Computed values

formula & symmetry & theory & result \\
\hline
KCoScCl6 & C2 & r2SCAN+U+rVV10 & quadrupole coupling size (Co) 83.4 MHz; highest NQR line (Co) 17.8 MHz; field gradient Vzz (Sc) -0.105 ×10²¹ V/m²; field gradient's asymmetry (Sc) 0.80; quadrupole coupling size (Sc) 0.560 MHz; highest NQR line (Sc) 0.112 MHz \\
MgFe₂O₂(BO₃) & Pbam & r2SCAN+U & nearest neighbours (B–O) 1.37 Å; nearest neighbours (Mg–O) 1.98 Å; nearest neighbours (Fe–O) 2.00 Å \\
NiB₄ & Cm & DFT (r2SCAN) & shear modulus 99.2 GPa; Young's modulus 253 GPa; Poisson ratio 0.28; density 4.49 g/cm³; hydrostatic bulk modulus 156 GPa; universal anisotropy index 6.0 \\
ThPaSi₂O₈ & I-4m2 & hybrid DFT (HSE06) & sizes of the largest moments within atomic spheres (Pa) 0.83 μB \\
Ta₃Mo₁₃ & Amm2 & DFT (r2SCAN) & volume 16.0 Å³ per atom \\
C21H19N3O4 & P1 & r2SCAN+rVV10 & energy above hull 208 meV/atom; cohesive energy 5.11 eV/atom; density 1.45 g/cm³ \\
Cs₂RhNp₂Se₆ & P-1 & r2SCAN+rVV10 & mean Bader basin volume (Cs) 38.0 Å³; mean Bader basin volume (Rh) 16.4 Å³; mean Bader basin volume (Np) 21.0 Å³; mean Bader basin volume (Se) 33.8 Å³ \\
Na₃PaS₄ & P2/c & DFT (r2SCAN) & volume 23.1 Å³ per atom \\